Simulation summary

crystal, symmetry, functional, remark, highest-frequency Γ mode without LO–TO splitting [cm⁻¹]
PdYAs, "P6_3mc, #186", SevenNet-0 (machine-learned potential), without LO-TO splitting, 183